With PBEsol+DMFT at 600 K with a fixed double counting, paramagnetic, we obtain for Nb4AlC3 (P63/mmc) a paramagnetic DMFT band gap of 0.0 eV, a correlation-induced mass enhancement calculated with DMFT of 1.07, a linear specific-heat coefficient γ (DMFT, per f.u.) of 5.9 mJ/(mol K²), a DMFT instantaneous local magnetic moment of 1.695 Bohr magnetons and a long-time μ_loc (DMFT) of 0.00 Bohr magnetons. Experimentally, Nb4AlC3 (P63/mmc) has a band gap of 0 eV (Ti4AlN3 type, metallic, no gap).